| Compound | System | Functional | Remark | Result |
|---|---|---|---|---|
| bare silicon (001) wafer surface, 2×1 reconstructed | reaction GeH2(g) → GeH2* (addition to dangling bonds; the Ge atom bridges the two sites) at neighbouring atoms of two dimers in one row (bare Si and bare Si), 2.36 nm² cell | r2SCAN+rVV10 | not checked against measurements; one of the step's bonds has already formed | adsorption energy before reaction (negative if bound) -3.11 eV |
| α-cristobalite SiO2(101) surface with a single-silanol density of 4.9 nm⁻² | reaction O-SiMe2(NMe2)* + NH2 → O-SiMe(NMe2)(CH2)* + NH3 (hydrogen abstraction by a radical; following O-H* + SiMe2(NMe2)2 → O-SiMe2(NMe2)* + HNMe2; the grafted Si is bonded to one O of the surface), 1.63 nm² cell | ωB97M-V//r2SCAN+rVV10 with a CCSD(T) cluster correction | not checked against measurements | adsorption energy before reaction (negative if bound) -0.21 eV; reaction energy (from the separated reactants to the separated products) -0.27 eV; reaction energy (from the separated reactants to the adsorbed products, before desorption) -0.39 eV; desorption energy of the gaseous product 0.13 eV |
| otherwise hydrogen-covered germanium (001)-(2×1) surface | reaction SiHCl3(g) → SiHCl2* + Cl* (dissociative adsorption; SiHCl2 goes to the Ge atom and Cl to the Si atom) at the two atoms of one dimer (bare Ge and bare Si), 2.56 nm² cell | r2SCAN+rVV10 | not checked against measurements | adsorption energy before reaction (negative if bound) -0.43 eV; reaction energy (from the separated reactants to the product) -2.12 eV |
| hydroxylated monoclinic ZrO2(001) with 7.5 bridging OH/nm² | reaction O-Hf(NMe2)3* + H2O → O-Hf(NMe2)2(OH)* + HNMe2 (co-reactant's ligand exchange; following O-H* + Hf(NMe2)4 → O-Hf(NMe2)3* + HNMe2; the grafted Hf is bonded to two O and one OH of the surface), 1.07 nm² cell | ωB97M-V//r2SCAN+rVV10 | not checked against measurements | adsorption energy before reaction (negative if bound) -0.98 eV; reaction energy (from the separated reactants to the separated products) -0.27 eV; reaction energy (from the separated reactants to the separated products, at the best site found) -0.91 eV; reaction energy (from the separated reactants to the adsorbed products, before desorption) -1.14 eV; desorption energy of the gaseous product 0.87 eV |